DFT results

With r2SCAN on HSE06 geometries, we obtain for a substitutional C impurity at the O site next to a substitutional C impurity at the O site in m-zirconium dioxide (charge -1, spin 1/2, on the O site with 4 Zr at a mean 2.21 Å and the O site with 3 Zr at a mean 2.09 Å, about C1 symmetry, nucleus: Zr with 6 O at 2.11 to 2.21 Å and 1 C at 2.41 Å, 2.95 Å from the atom with the most spin) (remark: not checked against measurements; this charge is never the stable one) a ⁹¹Zr quadrupole coupling constant CQ of -20.6 MHz.
With DD-PBE0 on HSE06 geometries, we obtain for a substitutional C impurity at the O site next to a substitutional Al impurity at the Hf site in ordered Hf0.5Zr0.5O2 (space group Pc) (polar orthorhombic phase, Hf and Zr in alternate (001) planes, charge 0, spin 1/2, on the O site with 2 Hf and 1 Zr at a mean 2.11 Å, about C1 symmetry, nucleus: Zr with 7 O at 2.09 to 2.26 Å, 3.15 Å from the atom with the most spin) a ⁹¹Zr quadrupole coupling constant CQ of -37.4 MHz and a net spin within the atom's Voronoi cell of 0.009 electrons.